DFT results

Ga2AlAs3 (P3m1), under biaxial strain of -1.5% in the (0001) plane by DFT-PBEsol -> frequency of the lowest Γ-point optical mode (negative values denote imaginary frequencies) 53.21 cm-1
AuCu3-type ScPd3 by DFT (r2SCAN) -> frequency of the lowest Γ-point optical mode (negative values denote imaginary frequencies) 133.6 cm-1
ZnSnPAs (Pmm2) by DFT (r2SCAN) -> frequency of the lowest Γ-point optical mode (negative values denote imaginary frequencies) 71.95 cm-1
ordered VSe0.5S0.5 (Imm2) by PET-MAD-S 1.6 (machine-learned potential) -> frequency of the lowest Γ-point optical mode (negative values denote imaginary frequencies) 83.30 cm-1
ordered GaTe0.25Se0.75 (P3m1) by SevenNet-l3i5+D3(BJ) (machine-learned potential) -> frequency of the lowest Γ-point optical mode (negative values denote imaginary frequencies) 15.44 cm-1
elemental selenium (P3121), -1% [0001] uniaxial strain by PBE+D3(BJ) -> frequency of the lowest Γ-point optical mode (negative values denote imaginary frequencies) 128.2 cm-1
ZrO2 (P42/nmc), +2.4% uniaxial strain along [001], other dimensions held by DFT-PBEsol -> frequency of the lowest Γ-point optical mode (negative values denote imaginary frequencies) 91.10 cm-1
MoSSe, sheet, +0.5% biaxial strain in its plane by GFN1-xTB (tight binding) -> frequency of the lowest Γ-point optical mode (negative values denote imaginary frequencies) 173.7 cm-1